{"formula": "bare Pt(111)", "case": "surface Pt atom (bonded to 9 Pt, and to C and Ni of the adsorbate; 0.2 Å above the adsorbate-free surface's top heavy atom; one of 2 alike) beside the adsorbed product of the step Ni(CO)4 → Ni(CO)3* + CO*, coverage 0.94 per nm²", "xc": "PBEsol ΔSCF on r2SCAN+rVV10 geometries", "remark": "its lab check passed, but had no case like this; the program warned about the relaxation's electronic state; the product may have lower forms", "core-level Pt 4f7/2 binding energy (from the Fermi level, calibrated to one measured line) [eV]": 71.78, "core-level Pt 4f7/2 binding-energy shift (relative to the substrate's own line) [eV]": 0.72}